rev-vdW-DF2 predicts that the band of the O-H stretch of OH bonded to La (one mode per cell) at the reacting site after the step La-O-H* + HfCl4 → La-O-HfCl3* + HCl (earlier: LaCp3 binds at O-H and loses Cp as CpH, then H2O replaces the grafted group's Cp with OH, releasing CpH (twice)) on hydroxylated (101) face of α-cristobalite SiO<sub>2</sub> with 4.9 OH nm⁻² present as single silanols (simulation cell of 1.6 nm²) (remark: the product may have lower forms) has a mean length of the stretching bonds of 0.968 Å. rev-vdW-DF2 predicts that the band of the Ru-C stretch of CH bonded to two C and Ru (mixed with the Ru-C stretch of C bonded to three C and Ru; one mode per cell) at the reacting site after the step N-H* + Ru(EtCp)(dmpd) → N-Ru(EtCp)* + Hdmpd (dmpd = 2,4-dimethylpentadienyl) on β-Si3N4(0001) with 6.0 NH2 and 6.0 NH per nm² (1.5 nm² cell) (remark: the product may have lower forms) has a mean length of the stretching bonds of 2.103 Å. rev-vdW-DF2 gives the band of the antisymmetric Si-C stretch of C bonded to B and three Si (one mode per cell) at the reacting site after the step BH3(g) → BH2* + H* (at the two atoms of one dimer (bare Si and bare C)) on clean Si(001)-2×1 (2.4 nm² cell) (remark: the product may have lower forms) a mean length of the stretching bonds of 2.026 Å.